DFT results

Crystal & Symmetry & System & Functional & Remark & Result \\
\hline
3C-SiC & F$\bar{4}$3m & W dopant on a Si site, charge q = 0, 2S = 2, n$_{def}$ = 1×10²⁰ cm⁻³ & r2SCAN + T-matrix and Boltzmann transport & this method missed its lab check; leaves out scattering by the defect's spin or reorientation & lattice thermal conductivity at 300 K with defect scattering from the mass difference only 178 W/m-K; lattice thermal conductivity at 300 K with defect scattering from force-constant changes only 318 W/m-K \\
ZnInGaO4 & R3m & Ce on Ga's site, ordered model, charge +1, no free-carrier scattering, 1e20 defects/cm³, averaged over directions & HSE06 (partly with r2SCAN force constants) + T-matrix and Boltzmann transport & the same calculation in r2SCAN missed its lab check on dopants that give free carriers; the defect's scattering is probably a little low; the real, disordered material conducts heat much less well & lattice thermal conductivity at 300 K with defect scattering from force-constant changes only 21.6 W/m-K \\
cubic BN & F$\bar{4}$3m & La dopant on a B site, charge state +2, free-carrier scattering neglected, defect concentration 1 × 10²⁰ cm⁻³ & PBEsol (partly with r2SCAN force constants) + T-matrix and Boltzmann transport & the same calculation in r2SCAN missed its lab check on dopants that give free carriers; the defect's scattering is probably a little low; from a small supercell, whose images affect the defect strongly & phonon thermal conductivity k$_{ph}$ at 300 K for a Casimir length of 20 nm 53.0 W/m-K; phonon thermal conductivity k$_{ph}$ at 300 K for a Casimir length of 100 nm 119 W/m-K; phonon thermal conductivity k$_{ph}$ at 300 K for a Casimir length of 1000 nm 186 W/m-K \\
bixbyite In$_{2}$O$_{3}$ & - & Ni dopant on an In site, In site of S$_{6}$ symmetry, q = -1, 2 unpaired e⁻, no free-carrier scattering, n$_{d}$ = 1×10²⁰ cm⁻³ & r2SCAN + T-matrix and Boltzmann transport & this method missed its lab check on dopants that give free carriers; the defect's scattering is probably a little low; leaves out scattering by the defect's spin or reorientation & phonon thermal conductivity k$_{ph}$ at 300 K for a Casimir length of 20 nm 3.67 W/m-K; phonon thermal conductivity k$_{ph}$ at 300 K for a Casimir length of 100 nm 6.13 W/m-K; phonon thermal conductivity k$_{ph}$ at 300 K for a Casimir length of 1000 nm 10.4 W/m-K \\
β-Ga$_{2}$O$_{3}$ & C2/m & Cd dopant on a Ga site, 1×10²⁰ defects per cm³ on octahedral gallium sites, each of charge -1, ignoring scattering by free electrons and holes, mean over crystal directions & HSE06 (partly with r2SCAN force constants) + T-matrix and Boltzmann transport & the same calculation in r2SCAN missed its lab check on dopants that give free carriers; the defect's scattering is probably a little low & lattice thermal conductivity at 300 K with defect scattering from force-constant changes only 14.6 W/m-K \\
α-Al2O3 & R-3c & interstitial C, charge -2, no free-carrier scattering, averaged over directions & HSE06 (partly with r2SCAN force constants) + T-matrix and Boltzmann transport & the same calculation in r2SCAN missed its lab check on dopants that give free carriers; the defect's scattering is probably a little low & lattice heat conductivity for 1 × 10¹⁷ defects per cubic centimetre at 300 K 37.3 W/m-K; lattice thermal conductivity κ$_{L}$ (300 K, 1e18 defects/cm³) 37.1 W/m-K; phonon thermal conductivity at 300 K and a defect density of 1 × 10¹⁹ cm⁻³ 35.4 W/m-K; lattice thermal conductivity at 300 K for a defect concentration of 1 × 10²⁰ cm⁻³ 26.2 W/m-K; phononic thermal conductivity at 300 K with 1 × 10²¹ defects per cubic centimetre 12.3 W/m-K \\
w-InN & - & As dopant on a N site, charge state 0, defect concentration 1×10²⁰ cm⁻³, orientational average & PBEsol (partly with r2SCAN force constants) + T-matrix and Boltzmann transport & the same calculation in r2SCAN missed its lab check; the host's gap nearly or wholly closes in this functional & phonon thermal conductivity k$_{ph}$ at 300 K for a Casimir length of 20 nm 9.28 W/m-K; phonon thermal conductivity k$_{ph}$ at 300 K for a Casimir length of 100 nm 19.8 W/m-K; phonon thermal conductivity k$_{ph}$ at 300 K for a Casimir length of 1000 nm 35.5 W/m-K \\